rutile TiO2 with 1 Pb for Ti and 1 O vacancy in 8 formula units, lowest arrangement found, stress-free, space group Cm, the ideal rutile cell's axes a ≤ b by PBEsol (remark: the same calculation in PBEsol on the r2SCAN+rVV10 structure missed its lab check; the rutile cell is partly reconstructed) => ε_∞ along a 6.64, clamped-ion permittivity along the b axis 6.64, ε_∞ along c 7.30
reaction MoHCp2* → MoCp2* + H* on Mo(110) by optB88-vdW//rev-vdW-DF2 (remark: the same calculation in rev-vdW-DF2 missed its lab check) => E_a from the adsorbed reactant 0.11 eV
OH-terminated a-WO3 (4.1 OH/nm²) as a model for tungsten native oxide, reaction Ru(EtCp)(NC4H4) → RuC11H13N(H)* (in which the surface's O-H bond parts, with what it took from the surface in brackets; Ru(EtCp)(NC4H4) = (ethylcyclopentadienyl)(pyrrolyl)ruthenium), 1.46 nm² cell by HSE06-D3(BJ)//r2SCAN+rVV10 (remark: not checked against measurements; one patch of a glass that a learned potential made) => reaction energy before product desorption, relative to the separated reactants -1.77 eV
fully H-covered 4H-SiC(0001) (one adatom on each surface Si site), C atom (in C3H9Si; bonded to 3 H and Si; one of 3 alike) of the adsorbed product of the step Si-H* + SiMe3(NMe2) → Si-SiMe3* + HNMe2, coverage 1.02 per nm² by r2SCAN ΔSCF on r2SCAN+rVV10 geometries (remark: its lab check passed, but had no case like this; the product may have lower forms) => C 1s binding energy (referenced to the vacuum level of the adsorbate-free surface, calibrated to one measured line) 288.83 eV, carbon 1s core-electron binding energy shift (ΔCEBE) from the same level in the substrate 0.87 eV, initial-state C 1s chemical shift referenced to the substrate signal -0.57 eV, C 1s XPS shift due to final-state effects, measured from the substrate's own peak 1.44 eV
W substituting for Al at the Σ3 (111)[1-10] symmetric tilt grain boundary in CsCl-type NiAl, substituting on the most compressed Al site, one solute atom per 0.57 nm² by r²SCAN (remark: not checked against measurements) => segregation energy from substitutional solution in the NiAl bulk (negative when the solute is bound) 0.02 eV
substitutional W at the Ir site 0.3 Å below the Al/Ir-terminated IrAl(110) surface by r2SCAN+rVV10 on rescaled rev-vdW-DF2 geometries (remark: the same calculation in rev-vdW-DF2 missed its lab check on pure metals) => W-for-Ir substitution energy vs. solid tungsten and iridium 2.65 eV, energy of segregation from the corresponding site 4.4 Å deep to this site (negative if favorable) -0.62 eV
gas-phase reaction GeCl3(NC4H8) → GeCl3 + NC4H8, NC4H8: pyrrolidino by ωB97M(2)//PBE0-D3(BJ) (remark: not checked against measurements) => BDE at 298 K 311.3 kJ/mol
clean Si(001)-(2×1) surface, reaction SiH4(g) → SiH3* + H* (dissociative adsorption; SiH3 goes to the As atom and H to the Si atom) at the two atoms of one dimer (bare Si and bare As), 2.36 nm² cell by rev-vdW-DF2//r2SCAN+rVV10 (remark: not checked against measurements) => precursor-state adsorption energy before reaction (negative = bound) -0.10 eV, reaction energy relative to the separated reactants -1.17 eV